Simulation summary

Calculations on Li on the Mo site in hexagonal MoTe$_{2}$ with r²SCAN+rVV10 (remark: this charge state isn't settled) yield a shortest Li–Te bond length, q = -1 of 2.68 Å, a distance of the Li atom from the lattice site, charge -1 of 0.53 Å, a shortest Li–Te bond length, q = -2 of 2.71 Å and a distance of the Li atom from the lattice site, charge -2 of 0.30 Å.